1. ZrVPt4Ga2 [P-6m2], 1 + 1 superlattice: PET-OMat-S (machine-learned potential) formation energy -0.7 eV atom⁻¹
2. TiCo2P2 [P-3m1]: GGA-PBEsol formation energy -0.9 eV atom⁻¹
3. tetragonal zinc selenogallate [P-42m]: GGA-PBEsol formation energy -0.6 eV atom⁻¹
4. NaLaNiCuAs2 [P3m1], 1 + 1 superlattice: AM05 formation energy -0.6 eV atom⁻¹
5. trigonal Ti4Ga2GeC [P-3m1], superlattice period 1 + 1: SevenNet-0 (machine-learned potential) formation energy -0.6 eV atom⁻¹
6. orthorhombic vanadium chromium boride VCrB2 [Amm2], superlattice period 1 + 1: GGA-PBEsol formation energy -0.7 eV atom⁻¹
7. LuCrO4 [I41/amd]: GGA-PBEsol formation energy -2.7 eV atom⁻¹
8. NbS2 [R3m]: r2SCAN+rVV10 (remark: doubtful: it includes the strain energy of another functional's geometry) formation energy -1.3 eV atom⁻¹ [measured: NbS2 (phase not stated): formation enthalpy = -356 kJ/mol (298.15 K)]